Simulation summary

r²SCAN+U gives PbMnO3 (space group Fd-3m) a density of 8.31 g/cm³, an energy above competing phases of 184 meV/atom and a states at Fermi level of 0.49 per eV per atom.

DFT-r2SCAN predicts that MnMoN2 (space group R3m) has a density of 7.42 g/cm³ and a cohesive energy of 5.25 eV/atom.

In experiments on KCeGeSe4 (monoclinic), the density is 4.57 g/cm³ (calculated from X-ray cell). DFT-r2SCAN gives KCeGeSe4 (space group P21) a density of 4.45 g/cm³, an energy above competing phases of -33 meV/atom and a cohesive energy of 4.04 eV/atom.

DFT-r2SCAN predicts that ScHf2NbCu2 (space group P4/mmm) has a density of 9.56 g/cm³, an energy above competing phases of 68 meV/atom, a cohesive energy of 5.26 eV/atom and a states at Fermi level of 0.85 per eV per atom.

DFT-PBE predicts that Mn2Co4InSb (space group P4/mmm) has a density of 9.01 g/cm³, an energy above competing phases of 19 meV/atom, a cohesive energy of 4.14 eV/atom and a states at Fermi level of 0.37 per eV per atom.

DFT-r2SCAN gives LiCuTe (space group F-43m) a density of 5.48 g/cm³, an energy above competing phases of 70 meV/atom and a cohesive energy of 3.14 eV/atom.

DFT-r2SCAN gives PdSc2O2S2 (space group C2/m) a density of 4.70 g/cm³ and an energy above competing phases of 112 meV/atom.

DFT-r2SCAN predicts that Mn2Ir4ZnGa (space group P4/mmm) has a density of 15.33 g/cm³, an energy above competing phases of 11 meV/atom, a cohesive energy of 5.34 eV/atom and a states at Fermi level of 0.47 per eV per atom.

r²SCAN+rVV10 gives CsAlTeS (space group Immm) a density of 3.79 g/cm³, an energy above competing phases of 13 meV/atom and a cohesive energy of 3.79 eV/atom.

DFT-r2SCAN predicts that KGeBr3 (space group P213) has a density of 3.08 g/cm³, an energy above competing phases of 19 meV/atom and a cohesive energy of 2.90 eV/atom.

DFT-r2SCAN predicts that CsLiMgI4 (space group I-4) has a density of 3.41 g/cm³, an energy above competing phases of 25 meV/atom and a cohesive energy of 2.71 eV/atom.

In the lab, ZrOS (phase not stated) shows a density of 4.87 g/cm³. DFT-PBE predicts that tetragonal ZrOS has a density of 5.55 g/cm³ and a cohesive energy of 6.60 eV/atom.

r²SCAN+U predicts that LiCo2O3 (space group P-1) has a density of 5.27 g/cm³.

r²SCAN+D4 predicts that S4I (space group P2/c) has a density of 2.75 g/cm³ and an energy above competing phases of 15 meV/atom.

DFT-r2SCAN predicts that MoBP (space group P63mc) (NM calculation) has a density of 6.51 g/cm³, a cohesive energy of 4.77 eV/atom and a states at Fermi level of 0.576 per eV per atom.

r²SCAN+rVV10 gives TiCuGaGe (space group P4/nmm) a density of 7.18 g/cm³, an energy above competing phases of 105 meV/atom, a cohesive energy of 4.34 eV/atom and a states at Fermi level of 0.47 per eV per atom.

r²SCAN+rVV10 gives (CNCl)3(CCl4) (space group R3) a density of 1.54 g/cm³ and a cohesive energy of 3.77 eV/atom.

DFT-r2SCAN predicts that CsBaSb (space group P4/nmm) has a density of 4.07 g/cm³ and a cohesive energy of 2.73 eV/atom.

Experimentally, GeTe (R3m) has a density of 6.2 g/cm³ and a cohesive energy of 589 kJ/mol (heats of formation). DFT-PBE gives alpha-GeTe (space group R3m) a density of 5.90 g/cm³, an energy above competing phases of -83 meV/atom and a cohesive energy of 3.17 eV/atom.

In experiments on Mn5Si3 (P63/mcm), the density is 6.02 g/cm³ (hexagonal, theoretical density). DFT-PBE predicts that Mn5Si3 (space group P63/mcm) has a density of 6.46 g/cm³, an energy above competing phases of 48 meV/atom, a cohesive energy of 4.48 eV/atom and a states at Fermi level of 0.93 per eV per atom.

DFT-PBE predicts that La2MnScO6 (space group P21/c) has a density of 6.05 g/cm³, an energy above competing phases of 36 meV/atom and a cohesive energy of 6.55 eV/atom.

r²SCAN+rVV10 predicts that LiTiP2S6 (space group C2) has a density of 2.55 g/cm³, an energy above competing phases of 12 meV/atom and a cohesive energy of 4.06 eV/atom.

DFT-PBE gives LiSiBO4 (space group Pc) a density of 2.68 g/cm³, an energy above competing phases of 6 meV/atom and a cohesive energy of 6.12 eV/atom.

DFT-r2SCAN gives Fe2OCl4 (space group P-1) a density of 2.47 g/cm³, an energy above competing phases of 34 meV/atom and a cohesive energy of 3.68 eV/atom.

r²SCAN+rVV10 predicts that Cs4CoTe2I2 (space group Immm) has a density of 4.53 g/cm³ and a cohesive energy of 2.98 eV/atom.

Experimentally, Mo3S4 (R-3) has a density of 5.2 g/cm³ (X-ray density from lattice parameters). DFT-r2SCAN predicts that Mo3S4 (space group Pbam) has a density of 6.17 g/cm³, an energy above competing phases of 208 meV/atom, a cohesive energy of 4.73 eV/atom and a states at Fermi level of 0.48 per eV per atom.

DFT-PBE gives LiThTl (space group P63/mmc) a density of 9.79 g/cm³, an energy above competing phases of 29 meV/atom, a cohesive energy of 3.44 eV/atom and a states at Fermi level of 0.99 per eV per atom.

Measurements on BiRhS (P213) find a density of 9.88 g/cm³ (pyrite-type derivative, 298 K, X-ray density). DFT-r2SCAN gives BiRhS (space group P213) a density of 9.67 g/cm³, an energy above competing phases of -68 meV/atom and a cohesive energy of 4.05 eV/atom.

DFT-r2SCAN predicts that YNi4CuSi3 (space group Cmcm) has a density of 6.40 g/cm³, a cohesive energy of 5.13 eV/atom and a states at Fermi level of 0.55 per eV per atom.

DFT-PBE gives PrMo2Si2C (space group P4/mmm) a density of 6.82 g/cm³, an energy above competing phases of -6 meV/atom and a states at Fermi level of 0.52 per eV per atom.

DFT-r2SCAN gives A15 Ti3Ir (space group Pm-3n) a density of 8.90 g/cm³, an energy above competing phases of -27 meV/atom, a cohesive energy of 5.91 eV/atom and a states at Fermi level of 0.94 per eV per atom.

DFT-PBE predicts that Na5SiAs3 (space group C2/m) (NM calculation) has a density of 2.67 g/cm³ and a cohesive energy of 2.49 eV/atom.